Simulation summary

Compound, Space group, System, Method, Remark, Overall reaction energy per removed atom [eV]
bulk crystalline PdCl₂, Pnnm, etch reaction PdCl2(s) + CH3OH(g) → PdCl(OCH3)(g) + HCl(g), RPBE//r2SCAN+rVV10, only r2SCAN+rVV10 has a lab check's verdict, 1.92
HfF₄(100) + 1 HfF₄ unit, -, "reaction Hf* + 4 F* + 3 HCOOH(g) → HfF(HCOO)3(g) + 3 HF(g) at the added Hf atom (originally bonded to 6 F), in-plane supercell area: 1.52 nm2", ωB97M-V//r2SCAN+rVV10, r2SCAN+rVV10 missed its lab check on which materials etch, 2.46
surface site with coordination number 5 on α-AlF₃(011̄2), -, "reaction Al* + 3 F* + NMe3(g) → Al vacancy + AlF3(NMe3)(g) at a top Al atom (originally bonded to 5 F), in-plane supercell area: 1.92 nm2", rev-vdW-DF2//r2SCAN+rVV10, not checked against measurements, 2.86
bulk CuBr, F-43m, etch reaction CuBr(s) + 2 NH3(g) → CuBr(NH3)2(g), HSE06-D3(BJ)//r2SCAN+rVV10, only r2SCAN+rVV10 has a lab check's verdict, 0.54